First-principles data

Q: What does r2SCAN give for BiAlO3 in Cc?
A: The formation energy per atom is -2.3 eV atom⁻¹.

Task: estimate the r2SCAN+rVV10 result for GeTa2Te6 in P-1.
Answer: formation energy per atom -0.3 eV atom⁻¹

Q: What does r2SCAN give for Bi4InCuBa4 in P21, no. 4?
A: The formation energy per atom is -0.9 eV atom⁻¹.

Q: What does r2SCAN give for ZrBaSe3 in Pnma, no. 62?
A: The formation energy per atom is -1.9 eV atom⁻¹.

Q: What does r2SCAN give for NiSi3 in R-3m?
A: The formation energy per atom is -0.1 eV atom⁻¹.

Q: What does r2SCAN give for CaNaP in P-62m, no. 189?
A: The formation energy per atom is -1.0 eV atom⁻¹.

Task: estimate the HSE06 result for Zn2SiO4 in R-3.
Answer: formation energy per atom -2.2 eV atom⁻¹
In experiments on it, the formation enthalpy is -1636.5 kJ/mol (willemite, 298 K).

Q: What does r2SCAN+rVV10 give for Nb2Zn2Se5 in P1, no. 1?
A: The formation energy per atom is -0.9 eV atom⁻¹.

Q: What does r2SCAN give for Ni3MnMg2 in R-3m, no. 166?
A: The formation energy per atom is -0.2 eV atom⁻¹.

Task: estimate the r2SCAN+rVV10 result for NbScOSe3 in R-3m, no. 166.
Answer: formation energy per atom -1.7 eV atom⁻¹

Q: What does HSE06 give for Cr6Ni6BaGeO18 in R-3, no. 148?
A: The formation energy per atom is -2.0 eV atom⁻¹.

Task: estimate the r2SCAN result for ZnBaSbTe4 in P-1, no. 2.
Answer: formation energy per atom -0.7 eV atom⁻¹

Q: What does r2SCANh give for Mn2BO4 in Pnma, no. 62?
A: The formation energy per atom is -2.3 eV atom⁻¹.

Task: estimate the r2SCAN+rVV10 result for MoScSbO6 in P-1, no. 2.
Answer: formation energy per atom -2.5 eV atom⁻¹

Q: What does r2SCAN give for Cu4BaO5 in Pmma, no. 51?
A: The formation energy per atom is -1.2 eV atom⁻¹.

Task: estimate the HSE06 result for Mo4Cr2O9 in P-3c1, no. 165.
Answer: formation energy per atom -1.9 eV atom⁻¹